Calculated properties

## freestanding HfO$_2$ membrane with (-111) faces and 5 cation layers, derived from the monoclinic P21/c polymorph, H$_2$O coverage of 3 per 44 Å² on each side
one-shot HSE06 on r2SCAN+rVV10 orbitals and geometries results
remark: the same calculation in r2SCAN+rVV10 missed its lab check
surface energy γ (mean of both faces, relative to the crystal and free H2O at 0 K): -0.1 J/m^2
mean H$_2$O uptake energy per molecule, relative to the adsorbate-free film (negative if downhill): -1.084 eV

## freestanding ZrO$_2$ membrane with (111) faces and 5 cation layers, derived from the monoclinic P21/c polymorph, each face with 2 O exchanged for NH per 49 Å²
r2SCAN on r2SCAN+rVV10 geometries results
remark: not checked against measurements
surface energy γ (mean of both faces, relative to the crystal and free NH3 and H2O at 0 K): 2.0 J/m^2
total energy referenced to the monoclinic (P21/c) bulk crystal and isolated NH$_3$ and H$_2$O at T = 0 K: 616.0 meV per cation
E$_{sub}$ per O replaced by NH (referenced to the clean slab, NH$_3$ consumed, H$_2$O formed, negative if favored): 1.013 eV